Calculated properties

Task: estimate the DFT-HSE06 result for a Si$_\text{i}$ center in orthorhombic Sb$_{2}$Se$_{3}$ (μ$_{i}$ = μ$_{i}$(pure element) for every species) (remark: a lower state may be missing; not checked against measurements).
Answer: formation energy with Fermi level in mid gap 0.07 eV, most stable charge with Fermi level in mid gap 2 e, formation energy with Fermi level at valence band top (charge +4) -2.27 eV, formation energy with Fermi level at valence band top (charge +2) -1.38 eV and formation energy with Fermi level at valence band top (charge 0) 1.41 eV

Task: estimate the r2SCAN+rVV10 with HSE06 band edges result for a Fe$_\text{Al}$ center in ordered AlSb$_{0.75}$As$_{0.25}$ (P$\bar{4}$3m) (atomically ordered alloy, each species in equilibrium with its pure elemental phase) (remark: not checked against measurements).
Answer: formation energy with Fermi level in mid gap 1.83 eV and most stable charge with Fermi level in mid gap 0.00 e

Q: What does r2SCAN with HSE06 band edges give for Ti on Sn's site in Zn2SnO4 (P4122) (with the pure elements as reservoirs) (remark: not checked against measurements)?
A: The formation energy with Fermi level in mid gap is -4.26 eV and the most stable charge with Fermi level in mid gap is 0.00 e.

Q: What does r2SCAN+rVV10 with HSE06 band edges give for an Au$_\text{i}$ center in ordered Mg$_{0.5}$Zn$_{0.5}$Se (P$\bar{4}$m2) (atomically ordered alloy, each species in equilibrium with its pure elemental phase) (remark: a lower state may be missing; not checked against measurements)?
A: The formation energy with Fermi level in mid gap is 1.71 eV and the most stable charge with Fermi level in mid gap is 1 e.

Task: estimate the r2SCAN with HSE06 band edges result for a Cu$_\text{i}$ center in rhombohedral perovskite LaAlO$_{3}$ (μ$_{i}$ = μ$_{i}$(pure element) for every species) (remark: a lower state may be missing; not checked against measurements).
Answer: formation energy with Fermi level in mid gap 5.43 eV and most stable charge with Fermi level in mid gap 1 e

Task: estimate the DFT-HSE06 result for Ce on Zr's site in HfZrO4 (P21) (an ordered alloy, with the pure elements as reservoirs) (remark: a hybrid suits this metal reservoir poorly; not checked against measurements).
Answer: formation energy with Fermi level in mid gap 0.22 eV, most stable charge with Fermi level in mid gap 0.00 e, formation energy with Fermi level at valence band top (charge 0) 0.22 eV, formation energy with Fermi level at valence band top (charge -1) 3.69 eV and formation energy with Fermi level at valence band top (charge -2) 9.31 eV

Task: estimate the rev-vdW-DF2 with HSE06 band edges result for Mn on Ga's site in GaAl3P4 (P-43m) (an ordered alloy, with the pure elements as reservoirs) (remark: not checked against measurements).
Answer: formation energy with Fermi level in mid gap 1.29 eV and most stable charge with Fermi level in mid gap -1 e

Task: estimate the rev-vdW-DF2 with HSE06 band edges result for N on O's site in rhombohedral BaTiO3 (R3m) (with the pure elements as reservoirs) (remark: not checked against measurements).
Answer: formation energy with Fermi level in mid gap 4.80 eV and most stable charge with Fermi level in mid gap -1 e

Q: What does DFT-HSE06 give for an Au$_\text{i}$ center in rhombohedral Sb$_{2}$Te$_{3}$ (R$\bar{3}$m) (μ$_{i}$ = μ$_{i}$(pure element) for every species) (remark: an unsure finite-size correction; a lower state may be missing; not checked against measurements)?
A: The formation energy with Fermi level in mid gap is 0.91 eV, the most stable charge with Fermi level in mid gap is 1 e, the formation energy with Fermi level at valence band top (charge +1) is 0.68 eV and the formation energy with Fermi level at valence band top (charge -1) is 1.30 eV.

Task: estimate the DFT-HSE06 result for a Mo$_\text{Al}$ center in ordered AlSb$_{0.125}$As$_{0.875}$ (F$\bar{4}$3m) (site 16e of an ordered alloy, neighbours 3×As and 1×Sb, ⟨d⟩ = 2.49 Å, all Δμ = 0 (elemental references)) (remark: a hybrid suits this metal reservoir poorly; not checked against measurements).
Answer: formation energy with Fermi level in mid gap 2.99 eV, most stable charge with Fermi level in mid gap 1 e, formation energy with Fermi level at valence band top (charge +1) 2.16 eV, formation energy with Fermi level at valence band top (charge 0) 3.12 eV and formation energy with Fermi level at valence band top (charge -1) 4.75 eV

Q: What does rev-vdW-DF2 with HSE06 band edges give for a Pd$_\text{i}$ center in rutile GeO$_{2}$ (μ$_{i}$ = μ$_{i}$(pure element) for every species) (remark: a lower state may be missing; not checked against measurements)?
A: The formation energy with Fermi level in mid gap is 5.74 eV and the most stable charge with Fermi level in mid gap is 2 e.

Q: What does rev-vdW-DF2 with HSE06 band edges give for a Bi$_\text{Si}$ center in Si$_{2}$CN$_{4}$ (Aea2) (μ$_{i}$ = μ$_{i}$(pure element) for every species) (remark: not converged with the cell's size; not checked against measurements)?
A: The formation energy with Fermi level in mid gap is 4.54 eV and the most stable charge with Fermi level in mid gap is -1 e.

Q: What does rev-vdW-DF2 with HSE06 band edges give for a Bi$_\text{As}$ center in luzonite Ga$_{0.75}$Al$_{0.25}$As (atomically ordered alloy, each species in equilibrium with its pure elemental phase) (remark: not checked against measurements)?
A: The formation energy with Fermi level in mid gap is 1.45 eV and the most stable charge with Fermi level in mid gap is 0.00 e.

Task: estimate the r2SCAN with HSE06 band edges result for a W$_\text{Mg}$ center in ordered Mg$_{0.25}$Zn$_{0.75}$Se (P$\bar{4}$3m) (atomically ordered alloy, each species in equilibrium with its pure elemental phase) (remark: not checked against measurements).
Answer: formation energy with Fermi level in mid gap 5.03 eV and most stable charge with Fermi level in mid gap 2 e

Task: estimate the r2SCAN+rVV10 with HSE06 band edges result for a K$_\text{i}$ center in orthorhombic Sb$_{2}$S$_{3}$ (μ$_{i}$ = μ$_{i}$(pure element) for every species) (remark: a lower state may be missing; not converged with the cell's size; not checked against measurements).
Answer: formation energy with Fermi level in mid gap -1.16 eV and most stable charge with Fermi level in mid gap 1 e

Task: estimate the r2SCAN with HSE06 band edges result for a N$_\text{i}$ center in HfSiO$_{4}$ (I4$_{1}$/amd) (dopant-favourable growth limit, μ_N − μ_N(elemental) = -1.03 eV) (remark: a lower state may be missing; not checked against measurements).
Answer: formation energy with Fermi level in mid gap 6.04 eV

Q: What does DFT-HSE06 give for a Pb$_\text{Al}$ center in YAG (Y$_{3}$Al$_{5}$O$_{12}$) (Wyckoff site 16a, coordination number 6 with O ligands, mean distance 1.92 Å, each chemical potential equal to the energy per atom of the pure element) (remark: not checked against measurements)?
A: The formation energy with Fermi level in mid gap is 7.49 eV, the most stable charge with Fermi level in mid gap is 1 e, the formation energy with Fermi level at valence band top (charge +1) is 4.35 eV and the formation energy with Fermi level at valence band top (charge -1) is 11.90 eV.

Task: estimate the DFT-HSE06 result for interstitial As in Zn4SeS3 (P-43m) (an ordered alloy, with the pure elements as reservoirs) (remark: a lower state may be missing; not checked against measurements).
Answer: formation energy with Fermi level in mid gap 3.92 eV, most stable charge with Fermi level in mid gap 0.00 e, formation energy with Fermi level at valence band top (charge +1) 2.49 eV, formation energy with Fermi level at valence band top (charge 0) 3.92 eV and formation energy with Fermi level at valence band top (charge -1) 6.03 eV

Q: What does rev-vdW-DF2 with HSE06 band edges give for an Ar$_\text{i}$ center in t-Te (μ$_{i}$ = μ$_{i}$(pure element) for every species) (remark: an unsure finite-size correction; a lower state may be missing; not converged with the cell's size; not checked against measurements)?
A: The formation energy with Fermi level in mid gap is 2.41 eV and the most stable charge with Fermi level in mid gap is 0.00 e.

Task: estimate the DFT-HSE06 result for a Mn$_\text{Al}$ center in ordered In$_{0.5}$Al$_{0.5}$P (P$\bar{4}$m2) (μ$_{i}$ = μ$_{i}$(pure element) for every species) (remark: a hybrid suits this metal reservoir poorly; not checked against measurements).
Answer: formation energy with Fermi level in mid gap 0.27 eV, most stable charge with Fermi level in mid gap -1 e, formation energy with Fermi level at valence band top (charge 0) 1.09 eV and formation energy with Fermi level at valence band top (charge -1) 1.41 eV

Task: estimate the rev-vdW-DF2 with HSE06 band edges result for a Co$_\text{Hf}$ center in ferroelectric orthorhombic HfO$_{2}$ (μ$_{i}$ = μ$_{i}$(pure element) for every species) (remark: not checked against measurements).
Answer: formation energy with Fermi level in mid gap 8.20 eV and most stable charge with Fermi level in mid gap -2 e

Task: estimate the rev-vdW-DF2 with HSE06 band edges result for a La$_\text{Zn}$ center in ordered Mg$_{0.5}$Zn$_{0.5}$O (Pmc2$_{1}$) (atomically ordered alloy, each species in equilibrium with its pure elemental phase) (remark: not converged with the cell's size; not checked against measurements).
Answer: formation energy with Fermi level in mid gap -3.56 eV and most stable charge with Fermi level in mid gap 1 e

Q: What does rev-vdW-DF2 with HSE06 band edges give for P on Mg's site in MgZn7Se8 (F-43m) (an ordered alloy, with the pure elements as reservoirs) (remark: not checked against measurements)?
A: The formation energy with Fermi level in mid gap is 4.07 eV and the most stable charge with Fermi level in mid gap is 1 e.

Q: What does rev-vdW-DF2 with HSE06 band edges give for a Cd$_\text{Nb}$ center in ferroelectric LiNbO$_{3}$ (R3c) (μ$_{i}$ = μ$_{i}$(pure element) for every species) (remark: not checked against measurements)?
A: The formation energy with Fermi level in mid gap is 8.40 eV and the most stable charge with Fermi level in mid gap is -3 e.

Q: What does DFT-HSE06 give for a Li$_\text{Zn}$ center in zinc-blende ZnS (μ$_{i}$ = μ$_{i}$(pure element) for every species) (remark: a lower state may be missing; not checked against measurements)?
A: The formation energy with Fermi level in mid gap is -0.31 eV, the most stable charge with Fermi level in mid gap is -1 e and the formation energy with Fermi level at valence band top (charge -1) is 1.38 eV.

Task: estimate the r2SCAN+rVV10 with HSE06 band edges result for a Sn$_\text{Se}$ center in ordered GeSe$_{0.75}$S$_{0.25}$ (P$\bar{1}$) (ordered alloy, Wyckoff position 2i, CN = 3 (Ge), d$_{avg}$ = 2.57 Å, Δμ = 0 relative to the pure elements) (remark: not checked against measurements).
Answer: formation energy with Fermi level in mid gap 2.17 eV and most stable charge with Fermi level in mid gap 0.00 e

Task: estimate the rev-vdW-DF2 with HSE06 band edges result for a K$_\text{Pb}$ center in galena (PbS) (μ$_{i}$ = μ$_{i}$(pure element) for every species) (remark: not checked against measurements).
Answer: formation energy with Fermi level in mid gap -1.37 eV and most stable charge with Fermi level in mid gap -1 e

Task: estimate the r2SCAN with HSE06 band edges result for an Al$_\text{La}$ center in A-type La$_{2}$O$_{3}$ (μ$_{i}$ = μ$_{i}$(pure element) for every species) (remark: not checked against measurements).
Answer: formation energy with Fermi level in mid gap 1.94 eV and most stable charge with Fermi level in mid gap 0.00 e

Q: What does r2SCAN with HSE06 band edges give for a Re$_\text{Al}$ center in ordered Ga$_{0.875}$Al$_{0.125}$As (F$\bar{4}$3m) (atomically ordered alloy, each species in equilibrium with its pure elemental phase) (remark: not checked against measurements)?
A: The formation energy with Fermi level in mid gap is 3.45 eV and the most stable charge with Fermi level in mid gap is 0.00 e.

Task: estimate the DFT-HSE06 result for an Er$_\text{Al}$ center in ordered Ga$_{0.5}$Al$_{0.5}$Sb (P$\bar{4}$m2) (atomically ordered alloy, each species in equilibrium with its pure elemental phase) (remark: the guest's 4f shell is frozen; not checked against measurements).
Answer: formation energy with Fermi level in mid gap 0.09 eV, most stable charge with Fermi level in mid gap 0.00 e and formation energy with Fermi level at valence band top (charge 0) 0.09 eV

Q: What does DFT-HSE06 give for Ba on In's site in InAl7N8 (Cm) (an ordered alloy, with the pure elements as reservoirs) (remark: not checked against measurements)?
A: The formation energy with Fermi level in mid gap is 3.83 eV, the most stable charge with Fermi level in mid gap is -1 e, the formation energy with Fermi level at valence band top (charge +3) is 3.14 eV, the formation energy with Fermi level at valence band top (charge +1) is 3.30 eV, the formation energy with Fermi level at valence band top (charge 0) is 4.34 eV and the formation energy with Fermi level at valence band top (charge -1) is 6.10 eV.

Q: What does DFT-HSE06 give for a K$_\text{i}$ center in InSb (μ$_{i}$ = μ$_{i}$(pure element) for every species) (remark: an unsure finite-size correction; a lower state may be missing; not checked against measurements)?
A: The formation energy with Fermi level in mid gap is 0.25 eV, the most stable charge with Fermi level in mid gap is 1 e and the formation energy with Fermi level at valence band top (charge +1) is 0.07 eV.